Task: estimate the r2SCAN result for hexagonal SiC (4H, P6₃mc) with 1.3×10²¹ B atoms/cm³ occupying 2.78% of the Si positions (neutral dopants periodically arranged on hexagonal sites (4 C neighbors, symmetry 3m), undoped lattice constants from r2SCAN, SOC omitted) (remark: the same calculation in HSE06 missed its lab check; another form is close in energy, and other methods may prefer it).
Answer: optical m* for p-type carriers 1.06 m₀ and intraband plasma frequency 1.32 eV